r2SCAN+rVV10 gives YRhGaSb$_{3}$ [No. 139] (remark: the magnetic order is undecided) a net moment of 0.09 μB per atom.
r2SCAN gives Mg$_{3}$Fe$_{9}$O$_{15}$N [No. 160] a net moment of 0.89 μB per atom.